At the r2SCAN+rVV10 level, Cs2 Pa1 Se6 Y2 (C2/m, no. 12) shows a Cs 5p PDOS per atom integrated over occupied states of 6.0, a VBM-referenced center of mass of the occupied Cs 5p partial DOS of -9.62 eV, an Y 4d PDOS per atom integrated over occupied states of 1.7, a Pa 6d PDOS per atom integrated over occupied states of 2.4, a Pa 5f PDOS per atom integrated over occupied states of 1.8 and a VBM-referenced center of mass of the occupied Pa 5f partial DOS of -1.04 eV.
At the DFT-r2SCAN level, B4 Cr2 Nb1 (Immm, no. 71) shows a Nb 4d PDOS per atom integrated over occupied states of 4.1, a centre of gravity of the occupied Nb 4d states with respect to the Fermi energy of -4.30 eV, a Cr 3d PDOS per atom integrated over occupied states of 5.0, a centre of gravity of the occupied Cr 3d states with respect to the Fermi energy of -2.43 eV, a B 2p PDOS per atom integrated over occupied states of 2.5 and a centre of gravity of the occupied B 2p states with respect to the Fermi energy of -5.13 eV.
According to DFT-r2SCAN, C1 N1 Ti4 (P2_1/c, no. 14) has a Ti 3d PDOS per atom integrated over occupied states of 2.8, a centre of gravity of the occupied Ti 3d states with respect to the Fermi energy of -1.91 eV, a C 2p PDOS per atom integrated over occupied states of 3.4, a centre of gravity of the occupied C 2p states with respect to the Fermi energy of -3.46 eV, a N 2p PDOS per atom integrated over occupied states of 4.2 and a centre of gravity of the occupied N 2p states with respect to the Fermi energy of -5.18 eV.
According to r2SCAN+rVV10, C10H8O4 (C2/c, no. 15) has a C 2p PDOS per atom integrated over occupied states of 2.6, a VBM-referenced center of mass of the occupied C 2p partial DOS of -4.14 eV, a H 1s PDOS per atom integrated over occupied states of 0.6, a VBM-referenced center of mass of the occupied H 1s partial DOS of -5.99 eV, an O 2p PDOS per atom integrated over occupied states of 4.6 and a VBM-referenced center of mass of the occupied O 2p partial DOS of -3.67 eV.
At the r2SCAN+rVV10 level, C16H12ClFN2 (P-1, no. 2) shows a C 2p PDOS per atom integrated over occupied states of 2.7, a VBM-referenced center of mass of the occupied C 2p partial DOS of -5.69 eV, a H 1s PDOS per atom integrated over occupied states of 0.7, a VBM-referenced center of mass of the occupied H 1s partial DOS of -6.60 eV, a N 2p PDOS per atom integrated over occupied states of 3.6 and a VBM-referenced center of mass of the occupied N 2p partial DOS of -5.21 eV.
According to DFT-r2SCAN, Mn2NiZnN (P4/mmm) has a Mn 3d PDOS per atom integrated over occupied states of 5.6, a centre of gravity of the occupied Mn 3d states with respect to the Fermi energy of -3.08 eV, a Ni 3d PDOS per atom integrated over occupied states of 8.8, a centre of gravity of the occupied Ni 3d states with respect to the Fermi energy of -1.96 eV, a Zn 3d PDOS per atom integrated over occupied states of 10 and a centre of gravity of the occupied Zn 3d states with respect to the Fermi energy of -7.52 eV.
According to r2SCAN+rVV10, C13H14ClN (P2_1, no. 4) has a C 2p PDOS per atom integrated over occupied states of 2.9, a VBM-referenced center of mass of the occupied C 2p partial DOS of -4.85 eV, a H 1s PDOS per atom integrated over occupied states of 0.6, a VBM-referenced center of mass of the occupied H 1s partial DOS of -6.24 eV, a N 2p PDOS per atom integrated over occupied states of 3.8 and a VBM-referenced center of mass of the occupied N 2p partial DOS of -8.19 eV.
At the DFT-r2SCAN level, H4 Mg1 Ni1 Yb1 (P2_13, no. 198) shows an Yb 5d PDOS per atom integrated over occupied states of 1.8, a VBM-referenced center of mass of the occupied Yb 5d partial DOS of -4.81 eV, an Yb 4f PDOS per atom integrated over occupied states of 13.9, a VBM-referenced center of mass of the occupied Yb 4f partial DOS of -0.09 eV, a Ni 3d PDOS per atom integrated over occupied states of 9.1 and a VBM-referenced center of mass of the occupied Ni 3d partial DOS of -2.70 eV.
At the r2SCAN+rVV10 level, C4H3KO4 (Pbcm, no. 57) shows a K 3p PDOS per atom integrated over occupied states of 6.0, a VBM-referenced center of mass of the occupied K 3p partial DOS of -10.62 eV, a H 1s PDOS per atom integrated over occupied states of 0.6, a VBM-referenced center of mass of the occupied H 1s partial DOS of -5.74 eV, a C 2p PDOS per atom integrated over occupied states of 2.4 and a VBM-referenced center of mass of the occupied C 2p partial DOS of -4.75 eV.
At the r2SCAN+rVV10 level, C10H14B2CdCl4N2O4 (P-1, no. 2) shows a B 2p PDOS per atom integrated over occupied states of 1.3, a VBM-referenced center of mass of the occupied B 2p partial DOS of -5.05 eV, a C 2p PDOS per atom integrated over occupied states of 2.8, a VBM-referenced center of mass of the occupied C 2p partial DOS of -4.99 eV, an O 2p PDOS per atom integrated over occupied states of 4.9 and a VBM-referenced center of mass of the occupied O 2p partial DOS of -4.20 eV.
According to DFT-r2SCAN, Co1 Ga4 Y1 (Pmma, no. 51) has an Y 4d PDOS per atom integrated over occupied states of 2.2, a centre of gravity of the occupied Y 4d states with respect to the Fermi energy of -3.07 eV, a Co 3d PDOS per atom integrated over occupied states of 8.0, a centre of gravity of the occupied Co 3d states with respect to the Fermi energy of -2.21 eV, a Ga 4s PDOS per atom integrated over occupied states of 1.0 and a centre of gravity of the occupied Ga 4s states with respect to the Fermi energy of -7.10 eV.
According to DFT-r2SCAN, Rb4RuH6 (R-3c) has a Rb 4p PDOS per atom integrated over occupied states of 6.0, a VBM-referenced center of mass of the occupied Rb 4p partial DOS of -12.41 eV, a Ru 4d PDOS per atom integrated over occupied states of 7.7, a VBM-referenced center of mass of the occupied Ru 4d partial DOS of -0.92 eV, a H 1s PDOS per atom integrated over occupied states of 1.4 and a VBM-referenced center of mass of the occupied H 1s partial DOS of -3.04 eV.